Simulation summary

compound, system, theory, remark, result
interstitial Si near the interface of Si4O5N2 on Si(001), "4.4 Å into the amorphous Si4O5N2 from interface 1, bonded to 1 N + 1 O at charge +2, bonded to 1 H + 1 N + 1 O + 1 Si at charge 0", HSE06, one site in one model; one charge is only metastable; the defect moves or rebonds away from this site; this method missed its lab check; includes rebonding, ΔQ (+2/0) 24.0 amu^½ Å
m-zirconium(IV) oxide, "interstitial carbon (Cᵢ), total magnetic moment 0 μB for q = 0 and 1 μB for q = -1, metastable configuration at q = 0", DD-r2SCAN, one charge is never the lowest (negative U), ΔQ (0/-1) 2.80 amu^½ Å; peak atomic displacement for the 0/-1 charge-state pair 0.42 Å